DFT results

crystal & space group & system & functional & result \\
\hline
MoNi$_5$Pt$_6$(001) surface & Immm, #71 & 11.4 Å thick film & PBEsol & nearest-neighbor distance averaged over all atoms 2.566 Å; separation of the film's two opposite outermost atomic planes 9.437 Å; smallest interatomic separation 2.523 Å \\
Pd$_3$Se$_2$ & R32, #155 & neutral V$_{Se}$ center, 45-atom host supercell & r2SCAN & mean outward displacement of first-shell atoms from the defect site -0.001 Å; largest atomic shift in the host crystal 0.073 Å \\
Ge$_{11}$Sn$_3$ & R3m, #160 & - & r2SCAN+rVV10 & average DOS within approximately ±0.4 eV of the Fermi level 0.045 states/eV per atom \\
shandite-type Pd$_3$S$_2$Tl$_2$ & - & - & r2SCAN & heat of formation -0.4 eV per atom \\